DFT results

LAK with a full core hole on r²SCAN geometries gives an O atom (neighbours Ga at 1.85 Å (which has 4 O), Ga at 1.88 Å (4 O), Ga at 1.95 Å (4 O)) in amorphous In-Ga oxide (In:Ga = 1:1) (defect-free, quenched sample 7, 1 eV broadening, energy scale calibrated to ZnO's measured peak) (remark: such values missed their lab check; a learned potential made the glass) a photon energy at which the O K-edge absorption cross section first reaches 0.25 Mb of 533.03 eV, a centre of gravity of the oxygen K-edge X-ray absorption spectrum over 528–548 eV of 538.55 eV, an O K-edge NEXAFS peak position (1st of 3) of 534.7 eV, an energy of the 2nd of 3 peaks in the O K-edge XANES of 538.5 eV and an O K-edge absorption peak energy (3rd of 3 peaks) of 545.3 eV.
r²SCAN with half a core hole gives an O atom (neighbours Ga at 1.84 Å (which has 4 O), Ga at 1.87 Å (4 O), Ga at 1.93 Å (5 O)) in amorphous gallium zinc oxide with an atomic Ga:Zn ratio of 5:1 (quenched, defect-free, sample ID 2, 1 eV broadening applied, energy calibrant: measured ZnO peak) (remark: such values missed their lab check; a learned potential made the glass) a photon energy at which the O K-edge absorption cross section first reaches 0.25 Mb of 532.82 eV, a centre of gravity of the oxygen K-edge X-ray absorption spectrum over 528–548 eV of 539.56 eV, an O K-edge NEXAFS peak position (1st of 3) of 535.9 eV, an energy of the 2nd of 3 peaks in the O K-edge XANES of 541.0 eV and an O K-edge absorption peak energy (3rd of 3 peaks) of 544.1 eV.
r²SCAN with half a core hole gives an O atom (neighbours Zn at 1.93 Å (which has 4 O), Zn at 1.97 Å (4 O), Zn at 2.01 Å (5 O), Zn at 2.01 Å (4 O)) in amorphous 1:1:4 indium-gallium-zinc oxide (quenched, defect-free, sample ID 5, 1 eV broadening applied, energy calibrant: measured ZnO peak) (remark: such values missed their lab check; a learned potential made the glass) a photon energy at which the O K-edge absorption cross section first reaches 0.25 Mb of 531.57 eV, a centre of gravity of the oxygen K-edge X-ray absorption spectrum over 528–548 eV of 539.26 eV, an O K-edge NEXAFS peak position (1st of 3) of 533.4 eV, an energy of the 2nd of 3 peaks in the O K-edge XANES of 536.8 eV and an O K-edge absorption peak energy (3rd of 3 peaks) of 541.7 eV.
r²SCAN with half a core hole gives an O atom (neighbours In at 2.05 Å (which has 6 O), In at 2.10 Å (5 O), In at 2.10 Å (5 O); 2.07 Å from the defect) at an O vacancy (charge +2; the missing O was bonded to 3 In; nearest metals In at 1.8 Å, In at 2.4 Å, In at 2.5 Å, In at 3.2 Å and In at 3.3 Å) in amorphous 10:1:1 indium-gallium-zinc oxide (broadened by 1 eV, energy scale aligned to the experimental peak of ZnO) (remark: such values missed their lab check; a learned potential made the glass) a photon energy at which the O K-edge absorption cross section first reaches 0.25 Mb of 530.94 eV, a centre of gravity of the oxygen K-edge X-ray absorption spectrum over 528–548 eV of 538.71 eV, an O K-edge NEXAFS peak position (1st of 5) of 532.4 eV, an energy of the 2nd of 5 peaks in the O K-edge XANES of 534.2 eV, an O K-edge absorption peak energy (3rd of 5 peaks) of 537.1 eV and a location of the 4th of 5 maxima in the O K-edge absorption cross-section of 542.2 eV.
r²SCAN with a full core hole predicts that an O atom (of a hydroxyl; neighbours Zn at 2.02 Å (which has 4 O), In at 2.18 Å (6 O), In at 2.37 Å (6 O); H at 0.992 Å; 0.99 Å from the defect) at interstitial H (charge +1; as a hydroxyl; nearest metals Zn at 2.4 Å, In at 2.6 Å, In at 2.7 Å, In at 3.0 Å and In at 3.1 Å) in amorphous In-Zn oxide (In:Zn = 5:1) (1 eV broadening, energy scale calibrated to ZnO's measured peak) (remark: such values missed their lab check; a learned potential made the glass) has a photon energy at which the O K-edge absorption cross section first reaches 0.25 Mb of 533.30 eV, a centre of gravity of the oxygen K-edge X-ray absorption spectrum over 528–548 eV of 539.33 eV, an O K-edge NEXAFS peak position (1st of 2) of 536.1 eV and an energy of the 2nd of 2 peaks in the O K-edge XANES of 537.9 eV.
LAK with a full core hole on r²SCAN geometries gives an O atom (neighbours Ga at 1.87 Å (which has 4 O), Zn at 1.97 Å (4 O), Zn at 2.00 Å (4 O), Zn at 2.17 Å (4 O)) in amorphous gallium zinc oxide with an atomic Ga:Zn ratio of 1:2 (quenched, defect-free, sample ID 1, 1 eV broadening applied, energy calibrant: measured ZnO peak) (remark: such values missed their lab check; a learned potential made the glass) a photon energy at which the O K-edge absorption cross section first reaches 0.25 Mb of 532.43 eV, a centre of gravity of the oxygen K-edge X-ray absorption spectrum over 528–548 eV of 538.57 eV, an O K-edge NEXAFS peak position (1st of 3) of 534.1 eV, an energy of the 2nd of 3 peaks in the O K-edge XANES of 538.6 eV and an O K-edge absorption peak energy (3rd of 3 peaks) of 543.3 eV.
r²SCAN with a full core hole predicts that an O atom (of a hydroxyl; neighbours Ga at 1.89 Å (which has 4 O), Zn at 1.96 Å (4 O); H at 0.988 Å; 0.99 Å from the defect) at interstitial H (charge +1; as a hydroxyl; nearest metals Ga at 2.3 Å, Zn at 2.6 Å, Ga at 2.7 Å, Zn at 2.9 Å and Zn at 3.1 Å) in amorphous gallium zinc oxide with an atomic Ga:Zn ratio of 1:5 (broadened by 1 eV, energy scale aligned to the experimental peak of ZnO) (remark: such values missed their lab check; a learned potential made the glass) has a photon energy at which the O K-edge absorption cross section first reaches 0.25 Mb of 533.88 eV, a centre of gravity of the oxygen K-edge X-ray absorption spectrum over 528–548 eV of 539.51 eV and an energy of the sole O K-edge XANES peak of 538.6 eV.
r²SCAN with a full core hole predicts that an O atom (neighbours Ga at 1.83 Å (which has 4 O), In at 2.19 Å (5 O), In at 2.21 Å (6 O), In at 2.58 Å (6 O)) in amorphous 2:1:1 indium-gallium-zinc oxide (quenched, defect-free, sample ID 5, 1 eV broadening applied, energy calibrant: measured ZnO peak) (remark: such values missed their lab check; a learned potential made the glass) has a photon energy at which the O K-edge absorption cross section first reaches 0.25 Mb of 532.09 eV, a centre of gravity of the oxygen K-edge X-ray absorption spectrum over 528–548 eV of 538.21 eV, an O K-edge NEXAFS peak position (1st of 3) of 533.6 eV, an energy of the 2nd of 3 peaks in the O K-edge XANES of 536.8 eV and an O K-edge absorption peak energy (3rd of 3 peaks) of 542.4 eV.
r²SCAN with a full core hole gives an O atom (neighbours Zn at 2.02 Å (which has 4 O), In at 2.12 Å (5 O), Zn at 2.16 Å (5 O), In at 2.19 Å (4 O); 2.85 Å from the defect) at an O vacancy (charge 0; the missing O was bonded to 2 In and 1 Zn; nearest metals Zn at 1.6 Å, In at 1.7 Å, In at 1.8 Å, In at 3.3 Å and Zn at 3.6 Å) in amorphous indium zinc oxide with an atomic In:Zn ratio of 1:2 (broadened by 1 eV, energy scale aligned to the experimental peak of ZnO) (remark: such values missed their lab check; a learned potential made the glass) a photon energy at which the O K-edge absorption cross section first reaches 0.25 Mb of 531.16 eV, a centre of gravity of the oxygen K-edge X-ray absorption spectrum over 528–548 eV of 538.39 eV, an O K-edge NEXAFS peak position (1st of 5) of 532.2 eV, an energy of the 2nd of 5 peaks in the O K-edge XANES of 534.4 eV, an O K-edge absorption peak energy (3rd of 5 peaks) of 537.1 eV and a location of the 4th of 5 maxima in the O K-edge absorption cross-section of 540.7 eV.
r²SCAN with half a core hole predicts that an O atom (neighbours Ga at 1.80 Å (which has 4 O), Zn at 1.95 Å (4 O), Zn at 1.98 Å (4 O); 3.4 Å from the defect) at an O vacancy (charge 0; the missing O was bonded to 2 Ga and 1 Zn; nearest metals Ga at 1.5 Å, Ga at 1.7 Å, Zn at 2.5 Å, Ga at 3.5 Å and Ga at 3.8 Å) in amorphous gallium zinc oxide with an atomic Ga:Zn ratio of 1:1 (broadened by 1 eV, energy scale aligned to the experimental peak of ZnO) (remark: such values missed their lab check; a learned potential made the glass) has a photon energy at which the O K-edge absorption cross section first reaches 0.25 Mb of 531.97 eV, a centre of gravity of the oxygen K-edge X-ray absorption spectrum over 528–548 eV of 538.99 eV, an O K-edge NEXAFS peak position (1st of 3) of 535.0 eV, an energy of the 2nd of 3 peaks in the O K-edge XANES of 538.2 eV and an O K-edge absorption peak energy (3rd of 3 peaks) of 543.2 eV.
r²SCAN with half a core hole predicts that a hydroxyl's O at interstitial H (charge +1) in amorphous In-Zn oxide (In:Zn = 1:5) (remark: such values missed their lab check; a learned potential made the glass; some sites include a lasting rearrangement of the glass) has a mean O K-edge absorption onset over 27 sites (cross-section threshold 0.25 Mb, 1 eV broadening, calibrated to the measured ZnO peak) of 533.51 eV, a photon energy at which the O K-edge absorption cross-section rises to 0.25 Mb (lowest of 27 sites, 1 eV broadening, calibrated on the experimental ZnO peak) of 532.66 eV, a photon energy at which the O K-edge absorption cross-section rises to 0.25 Mb (highest of 27 sites, 1 eV broadening, calibrated on the experimental ZnO peak) of 534.28 eV, a SD (1σ) of the O K-edge XANES onset energy over 27 sites of 0.40 eV, a mean O K-edge absorption threshold energy over the 6 sites coordinated to 1 In and 2 Zn (defined at 0.25 Mb, 1 eV broadening, energy axis calibrated on the measured ZnO peak) of 533.29 eV and an arithmetic mean of the oxygen K-edge onsets of the 19 sites whose bonding environment is 3 Zn (defined at 0.25 Mb, 1 eV spectral broadening, energy axis calibrated with the measured ZnO peak) of 533.61 eV.
LAK with a full core hole on r²SCAN geometries gives an O atom (neighbours Ga at 1.86 Å (which has 5 O), In at 2.01 Å (5 O), In at 2.21 Å (5 O)) in amorphous indium gallium oxide with an atomic In:Ga ratio of 1:2 (quenched, defect-free, sample ID 2, 1 eV broadening applied, energy calibrant: measured ZnO peak) (remark: such values missed their lab check; a learned potential made the glass) a photon energy at which the O K-edge absorption cross section first reaches 0.25 Mb of 531.44 eV, a centre of gravity of the oxygen K-edge X-ray absorption spectrum over 528–548 eV of 538.28 eV, an O K-edge NEXAFS peak position (1st of 4) of 532.6 eV, an energy of the 2nd of 4 peaks in the O K-edge XANES of 534.5 eV, an O K-edge absorption peak energy (3rd of 4 peaks) of 537.5 eV and a location of the 4th of 4 maxima in the O K-edge absorption cross-section of 540.1 eV.
LAK with a full core hole on r²SCAN geometries gives an O atom (neighbours In at 2.08 Å (which has 5 O), In at 2.12 Å (6 O), In at 2.15 Å (6 O), In at 2.18 Å (6 O)) in amorphous In-Ga-Zn oxide (In:Ga:Zn = 3:2:1) (defect-free, quenched sample 8, 1 eV broadening, energy scale calibrated to ZnO's measured peak) (remark: such values missed their lab check; a learned potential made the glass) a photon energy at which the O K-edge absorption cross section first reaches 0.25 Mb of 531.96 eV, a centre of gravity of the oxygen K-edge X-ray absorption spectrum over 528–548 eV of 538.69 eV, an O K-edge NEXAFS peak position (1st of 4) of 533.8 eV, an energy of the 2nd of 4 peaks in the O K-edge XANES of 536.3 eV, an O K-edge absorption peak energy (3rd of 4 peaks) of 537.5 eV and a location of the 4th of 4 maxima in the O K-edge absorption cross-section of 542.2 eV.
r²SCAN with half a core hole predicts that an O atom (neighbours Ga at 1.86 Å (which has 5 O), Ga at 1.90 Å (5 O), Zn at 2.00 Å (5 O)) in amorphous gallium zinc oxide with an atomic Ga:Zn ratio of 2:1 (quenched, defect-free, sample ID 1, 1 eV broadening applied, energy calibrant: measured ZnO peak) (remark: such values missed their lab check; a learned potential made the glass) has a photon energy at which the O K-edge absorption cross section first reaches 0.25 Mb of 532.41 eV, a centre of gravity of the oxygen K-edge X-ray absorption spectrum over 528–548 eV of 539.09 eV, an O K-edge NEXAFS peak position (1st of 2) of 534.6 eV and an energy of the 2nd of 2 peaks in the O K-edge XANES of 538.5 eV.
LAK with a full core hole on r²SCAN geometries gives an O atom (neighbours Ga at 1.78 Å (which has 4 O), In at 2.05 Å (5 O), In at 2.18 Å (6 O)) in amorphous 2:3:1 indium-gallium-zinc oxide (quenched, defect-free, sample ID 5, 1 eV broadening applied, energy calibrant: measured ZnO peak) (remark: such values missed their lab check; a learned potential made the glass) a photon energy at which the O K-edge absorption cross section first reaches 0.25 Mb of 531.92 eV, a centre of gravity of the oxygen K-edge X-ray absorption spectrum over 528–548 eV of 538.47 eV, an O K-edge NEXAFS peak position (1st of 3) of 533.4 eV, an energy of the 2nd of 3 peaks in the O K-edge XANES of 537.9 eV and an O K-edge absorption peak energy (3rd of 3 peaks) of 540.1 eV.
r²SCAN with a full core hole gives the O atom (of those within 4 Å) whose 1s level changes most at an O vacancy (charge 0) in amorphous 2:1:2 indium-gallium-zinc oxide (remark: such values missed their lab check; a learned potential made the glass; some sites may ionize in a larger cell; some sites include a lasting rearrangement of the glass) a mean O K-edge absorption threshold energy over the 3 sites coordinated to 1 In and 2 Ga (defined at 0.25 Mb, 1 eV broadening, energy axis calibrated on the measured ZnO peak) of 532.01 eV, a centroid of the O K-edge X-ray absorption spectrum between 528 and 548 eV, broadened by 1 eV, aligned to the experimental peak of ZnO and averaged over 27 sites of 538.56 eV, an O K-edge XANES centroid energy (min. of 27 sites, range 528–548 eV, broadening 1 eV, calibrated to the expt. ZnO peak) of 538.13 eV, a centre of gravity of the oxygen K-edge X-ray absorption from 528 to 548 eV, with 1 eV broadening and the energy scale set by the measured ZnO peak, largest of 27 site values of 539.17 eV and a site-to-site variation (1σ) in the O K-edge XAS centroid energy across 27 sites of 0.29 eV.
r²SCAN with a full core hole gives the mean spectrum of 8 random O atoms in amorphous 3:1:1 indium-gallium-zinc oxide (quenched, defect-free, sample ID 5, 1 eV broadening applied, energy calibrant: measured ZnO peak) (remark: such values missed their lab check; a learned potential made the glass) a photon energy at which the O K-edge absorption cross section first reaches 0.25 Mb of 531.68 eV, a centre of gravity of the oxygen K-edge X-ray absorption spectrum over 528–548 eV of 538.34 eV, an O K-edge NEXAFS peak position (1st of 2) of 534.2 eV and an energy of the 2nd of 2 peaks in the O K-edge XANES of 537.8 eV.
r²SCAN with a full core hole predicts that an O atom (neighbours In at 2.16 Å (which has 6 O), In at 2.17 Å (6 O), In at 2.29 Å (6 O), In at 2.32 Å (6 O), In at 2.53 Å (6 O)) in amorphous In2O3 (defect-free, quenched sample 5, 1 eV broadening, energy scale calibrated to ZnO's measured peak) (remark: such values missed their lab check; a learned potential made the glass) has a photon energy at which the O K-edge absorption cross section first reaches 0.25 Mb of 531.64 eV, a centre of gravity of the oxygen K-edge X-ray absorption spectrum over 528–548 eV of 538.26 eV, an O K-edge NEXAFS peak position (1st of 2) of 533.6 eV and an energy of the 2nd of 2 peaks in the O K-edge XANES of 538.9 eV.
r²SCAN with a full core hole gives an O atom (neighbours Ga at 1.92 Å (which has 6 O), In at 2.13 Å (6 O), In at 2.20 Å (6 O), In at 2.23 Å (5 O)) in amorphous indium gallium oxide with an atomic In:Ga ratio of 3:1 (quenched, defect-free, sample ID 6, 1 eV broadening applied, energy calibrant: measured ZnO peak) (remark: such values missed their lab check; a learned potential made the glass) a photon energy at which the O K-edge absorption cross section first reaches 0.25 Mb of 531.96 eV, a centre of gravity of the oxygen K-edge X-ray absorption spectrum over 528–548 eV of 539.00 eV, an O K-edge NEXAFS peak position (1st of 4) of 533.5 eV, an energy of the 2nd of 4 peaks in the O K-edge XANES of 535.0 eV, an O K-edge absorption peak energy (3rd of 4 peaks) of 537.0 eV and a location of the 4th of 4 maxima in the O K-edge absorption cross-section of 541.2 eV.
LAK with a full core hole on r²SCAN geometries predicts that an O atom (neighbours Zn at 1.88 Å (which has 3 O), Ga at 1.90 Å (4 O), Zn at 1.99 Å (4 O), In at 2.21 Å (6 O)) in amorphous InGaZnO4 of low density (5.53 g/cm³) (defect-free, quenched sample 5, 1 eV broadening, energy scale calibrated to ZnO's measured peak) (remark: such values missed their lab check; a learned potential made the glass) has a photon energy at which the O K-edge absorption cross section first reaches 0.25 Mb of 532.46 eV, a centre of gravity of the oxygen K-edge X-ray absorption spectrum over 528–548 eV of 538.70 eV, an O K-edge NEXAFS peak position (1st of 4) of 535.2 eV, an energy of the 2nd of 4 peaks in the O K-edge XANES of 538.2 eV, an O K-edge absorption peak energy (3rd of 4 peaks) of 540.8 eV and a location of the 4th of 4 maxima in the O K-edge absorption cross-section of 545.9 eV.
r²SCAN with half a core hole predicts that an O atom (neighbours Zn at 1.97 Å (which has 5 O), In at 2.12 Å (5 O), In at 2.14 Å (5 O), Zn at 2.27 Å (5 O)) in amorphous 5:1:3 indium-gallium-zinc oxide (quenched, defect-free, sample ID 6, 1 eV broadening applied, energy calibrant: measured ZnO peak) (remark: such values missed their lab check; a learned potential made the glass) has a photon energy at which the O K-edge absorption cross section first reaches 0.25 Mb of 531.06 eV, a centre of gravity of the oxygen K-edge X-ray absorption spectrum over 528–548 eV of 538.60 eV, an O K-edge NEXAFS peak position (1st of 3) of 533.1 eV, an energy of the 2nd of 3 peaks in the O K-edge XANES of 535.7 eV and an O K-edge absorption peak energy (3rd of 3 peaks) of 539.6 eV.
LAK with a full core hole on r²SCAN geometries gives an O atom (neighbours Ga at 1.82 Å (which has 4 O), Zn at 1.93 Å (3 O), In at 2.11 Å (6 O)) in amorphous In-Ga-Zn oxide (In:Ga:Zn = 1:4:1) (defect-free, quenched sample 4, 1 eV broadening, energy scale calibrated to ZnO's measured peak) (remark: such values missed their lab check; a learned potential made the glass) a photon energy at which the O K-edge absorption cross section first reaches 0.25 Mb of 532.09 eV, a centre of gravity of the oxygen K-edge X-ray absorption spectrum over 528–548 eV of 538.27 eV, an O K-edge NEXAFS peak position (1st of 3) of 534.6 eV, an energy of the 2nd of 3 peaks in the O K-edge XANES of 539.7 eV and an O K-edge absorption peak energy (3rd of 3 peaks) of 543.9 eV.
LAK with a full core hole on r²SCAN geometries gives the O atom (of those within 4 Å) whose 1s level changes most at an O vacancy (charge +2) in amorphous 3:1:2 indium-gallium-zinc oxide (remark: such values missed their lab check; a learned potential made the glass; some sites aren't minima in HSE06; some sites include a lasting rearrangement of the glass) a mean O K-edge absorption onset over 29 sites (cross-section threshold 0.25 Mb, 1 eV broadening, calibrated to the measured ZnO peak) of 531.62 eV, a photon energy at which the O K-edge absorption cross-section rises to 0.25 Mb (lowest of 29 sites, 1 eV broadening, calibrated on the experimental ZnO peak) of 530.40 eV, a photon energy at which the O K-edge absorption cross-section rises to 0.25 Mb (highest of 29 sites, 1 eV broadening, calibrated on the experimental ZnO peak) of 532.56 eV, a SD (1σ) of the O K-edge XANES onset energy over 29 sites of 0.53 eV, a ⟨E_onset⟩ of the O K edge (mean of 6 sites coordinated to 2 In + 1 Ga + 1 Zn, σ_abs = 0.25 Mb, broadening 1 eV, aligned to exp. ZnO peak) of 531.87 eV and a mean O K-edge absorption threshold energy over the 5 sites coordinated to 2 In and 2 Zn (defined at 0.25 Mb, 1 eV broadening, energy axis calibrated on the measured ZnO peak) of 531.34 eV.
r²SCAN with a full core hole gives an O atom (neighbours Zn at 1.95 Å (which has 4 O), In at 2.07 Å (5 O), In at 2.14 Å (6 O), In at 2.25 Å (5 O); 2.55 Å from the defect) at an O vacancy (charge 0; the missing O was bonded to 3 In and 1 Zn; nearest metals Zn at 1.6 Å, In at 2.0 Å, In at 2.0 Å, In at 2.9 Å and In at 3.1 Å) in amorphous indium zinc oxide with an atomic In:Zn ratio of 1:1 (broadened by 1 eV, energy scale aligned to the experimental peak of ZnO) (remark: such values missed their lab check; a learned potential made the glass) a photon energy at which the O K-edge absorption cross section first reaches 0.25 Mb of 531.68 eV, a centre of gravity of the oxygen K-edge X-ray absorption spectrum over 528–548 eV of 538.74 eV, an O K-edge NEXAFS peak position (1st of 5) of 535.0 eV, an energy of the 2nd of 5 peaks in the O K-edge XANES of 537.2 eV, an O K-edge absorption peak energy (3rd of 5 peaks) of 540.2 eV and a location of the 4th of 5 maxima in the O K-edge absorption cross-section of 542.7 eV.